First-principles data

Within r²SCAN+rVV10, corundum-type Al2O3(01−12) covered by CuAu(101) is found to have an interfacial separation of 2.25 Å.
Within r²SCAN+rVV10, polar orthorhombic hafnia-type ZrO2(110) covered by Pd(111) is found to have an interfacial separation of 2.06 Å.
TiC(110) covered by NiAl(110) was studied in r²SCAN+rVV10, where its interfacial separation equals 1.62 Å.
polar orthorhombic hafnia-type HfO2(110) covered by W(110) was studied in r²SCAN+rVV10, where its interfacial separation equals 2.05 Å.
polar orthorhombic hafnia-type HfO2(110) covered by Pt(111) was studied in r²SCAN+rVV10, where its interfacial separation equals 2.12 Å.
Within r²SCAN+rVV10, La2O3(0001) covered by Cu(111) is found to have an interfacial separation of 2.00 Å.
Within r²SCAN+rVV10, NaTaO3(001) covered by Mo(110) is found to have an interfacial separation of 1.40 Å.
Within r²SCAN+rVV10, CdF2(110) covered by Ir(111) is found to have an interfacial separation of 2.18 Å.
Ti-terminated CaTiO3(010) covered by W(110) was studied in r²SCAN+rVV10, where its interfacial separation equals 1.57 Å.
Within r²SCAN+rVV10, quartz-type GeO2(0001) covered by Au(111) is found to have an interfacial separation of 2.98 Å.
Within r²SCAN+rVV10, Mo(110) on HfO2(111) (baddeleyite structure) is found to have an interfacial separation of 1.49 Å.
Ag(111) on ZrO2(001) (baddeleyite structure) was studied in r²SCAN+rVV10, where its interfacial separation equals 2.11 Å.
Within r²SCAN+rVV10, Al2SiO5(101) covered by Au(111) is found to have an interfacial separation of 2.18 Å.
Within r²SCAN+rVV10, Au(111) on Ta2O5(100) (B-type pentoxide structure) is found to have an interfacial separation of 2.52 Å.
SrO(001) covered by Co(0001) was studied in r²SCAN+rVV10, where its interfacial separation equals 2.53 Å.
TeO2(101) covered by Pt(111) was studied in r²SCAN+rVV10, where its interfacial separation equals 2.11 Å.